chlorinated m-HfO$_2$($\bar{1}$11) with 2.3 singly coordinated and 6.9 bridging Cl per nm², recoil ejection of HfCl from the surface, kick along the outward normal to the group HfCl as a whole with ligands that it shared with its neighbours, which has 4 Hf-O, 2 Hf-Cl and 2 Cl-Hf bonds to the surface and whose Hf lies 2.16 Å below the highest atom, 1.31 nm² cell at 0 K, one trajectory after a recoil of 22.87 eV, the departing fragment being the kicked atoms with any ligands that hung on them, less any that have broken away / r2SCAN molecular dynamics (remark: may be off, as the trajectory didn't conserve energy well) / backward pull on the departing fragment at 113.14 fs -2.35 eV/Å / backward pull on the departing fragment at 149.85 fs -5.68 eV/Å / backward pull on the departing fragment at 191.74 fs -5.57 eV/Å / backward pull on the departing fragment at 234.13 fs -2.33 eV/Å / backward pull on the departing fragment at 273.16 fs 2.80 eV/Å / backward pull on the departing fragment at 316.35 fs -0.55 eV/Å